First-principles data

La₂C₂Se(1 0 1) slab [C2/c, monoclinic]; the study of adsorption in HSE06+D4 (starting from r2SCAN's structures); energy change on hydrogen adsorption using the HSE06 hybrid functional with Grimme's D4 dispersion: -0.22 eV